First-principles data

According to Tersoff (force field), carbon [Ia-3] has a bulk modulus of 396 GPa. Experimentally, C (diamond, Fd-3m) has a bulk modulus of 443 GPa.

According to DFT (PBEsol), iron cobalt lead silicide (Fe2Co4PbSi) [R-3m] has a net magnetic moment of 1.18 μB per atom.

According to DFT (LDA), ordered ScCl1.5Br1.5 [R3] has a volume of 25.8 Å³ per atom.

At the DFT (PBE) level, the Mn-Fe-Co compound MnFe4Co3 [Cmm2] (+1.5% biaxial strain in the (001) plane, other dimensions held) shows a density of states within about 0.2 eV of the Fermi level of 0.994 states/eV per atom, a spin polarisation near the Fermi level of -11.60 %, a largest spin moment on one atom of 2.640 μB and a mean in-plane stress, positive in tension of 5.963 GPa.